r2SCAN run on amorphous InGaZnO4 (cooled at 270 K/ps), Ga atom (bonded to 4 O; 3.92 Å from the defect) at an O vacancy holding one H (charge -1; as H on metal; the missing O was bonded to 1 In, 1 Ga and 2 Zn; nearest metals Zn at 1.8 Å, In at 2.0 Å, Ga at 2.2 Å, Zn at 2.3 Å and In at 3.4 Å) (remark: such values missed their lab check; a learned potential made the glass; it may ionize in a larger cell; metals trap two of the electrons, and in HSE06 such forms are almost never as stable as charge +1; includes a lasting rearrangement of the glass; the sign means little, as η is near 1) finished: NQCC C_Q for Ga-71 = -14.5 MHz, EFG asymmetry parameter η = 0.94